Cs₆Cu₂F₉ [Cm]; DFT (PBE); largest atomic moment 0.68 μB; magnetisation 0.03 T; lead of parallel spins over the best other order 0.0 meV per magnetic atom
U₃Co₃Sb₄ [I4̄3d]; DFT (PBE); largest atomic moment 1.49 μB; magnetisation 0.17 T; size of the spin polarisation at Fermi level 100 %
Li₂Y₃CuGe₃ [Amm2]; r2SCAN meta-GGA; volume 19.8 Å³ per atom
LiTcO₄ [P2/c], no spin; r2SCAN meta-GGA; formation energy -1.70 eV per atom
CsCeAuSe3 [Cmcm]; r2SCAN+rVV10; volume 29.9 Å³ per atom
La₂CuFeO₆ [P2₁/c]; r2SCAN meta-GGA; largest atomic moment 3.61 μB; magnetisation 0.00 T; lead of parallel spins over the best other order -63 meV per magnetic atom
half-Heusler LiGaSn [F4̄3m]; r2SCAN meta-GGA; formation energy -0.25 eV per atom
KMgAlF₆ [Imma]; r2SCAN meta-GGA; net magnetic moment 0.00 μB per atom